Calculated properties

C2H5 adsorbed on Ru(0001) precovered with 1.9 chd per nm², 1.59 nm² cell, chd: 1,3-cyclohexadiene by r2SCAN+rVV10//rev-vdW-DF2 (remark: the same calculation in rev-vdW-DF2 missed its lab check on clean surfaces; the clean surface's cell may differ in width) -> change in adsorption energy from the clean surface (positive if weaker) 0.25 eV